First-principles data

crystal	space group	case	method	result
RbTeSe	Cm	-	r2SCAN+rVV10	calculated E_g (direct) 1.79 eV
Pt3Lu4Si	Pmn2_1	-	r2SCAN, from the Fermi surface	average plasma frequency ω_p 1.63 eV
Mo5Ge3	I4/mcm	-	r2SCAN meta-GGA	spin polarization of the current (negative for minority spin) 0.0 %; smallest principal plasma frequency 3.02 eV; ω_p (maximum over directions) 3.43 eV; bulk resistivity times mean free path, ρ_0λ 17.0 10⁻¹⁶ Ω m²; ρλ along the best axis 14.3 10⁻¹⁶ Ω m²; ρλ figure of merit along the least favorable axis 18.8 10⁻¹⁶ Ω m²
KCa2ScO4	Cmmm	-	r2SCAN+rVV10	V/N 13.5 Å³ per atom
KZn4SnAs2	R-3m	wavelength: 633, thickness: 10	PBEsol, from the optical spectrum	plasma frequency of the conduction electrons 3.77 eV
Rh3PrB2	P6/mmm	-	r2SCAN+rVV10	Drude plasma energy (maximum over directions) 7.09 eV; ratio of the largest to the intermediate principal plasma frequency 2.2
PtCaSi3	I4mm	-	DFT (PBEsol)	intrinsic coherence length ξ_0 757 nm; λ⟨ω²⟩ 337 meV²; intrinsic London penetration depth 50 nm; ω_log 20.0 meV
YBr3	R-3	-	r2SCAN+rVV10	calculated energy gap 4.23 eV
Sn2PbLi	P4/mmm	-	linear response in PBEsol	λ 0.82
Ga2AsSeBr	Cmc21	-	HSE06 hybrid DFT	calculated E_g (direct) 2.12 eV
PdLiH	P4/mmm	-	r2SCAN meta-GGA	formation energy per atom -0.42 eV/atom
MoTaIn2S4	P-6m2	-	r2SCAN meta-GGA	lowest principal plasma energy 0.41 eV; solar absorptivity of a planar surface 50 %; −ε_1/ε_2 at 633 nm 0.00; 633 nm reflectivity 24 %; daylight transmittance at a film thickness of 10 nm 50 %
NaO2H	Cm	-	HSE06, of the electrons alone, at long wavelengths	linear birefringence 0.203; refractive index 1.502
Cs2SBr4	P4/mmm	-	r2SCAN+rVV10 with independent particles and HSE06's gap	ε_∞ (IPA) 3.77; Abbe value 10.7; spread of the absorption onset energy E_onset between polarisations 2.49 eV; theoretical maximum solar cell efficiency for a film 500 nm thick 0.4 %; absorption coefficient at 589 nm 0.00 per μm
Cd2BaI6	Pmmn	-	r2SCAN+rVV10	formation energy per atom -1.10 eV/atom
BiAsTe2S	P3m1	-	r2SCAN+D4	calculated E_g (direct) 0.84 eV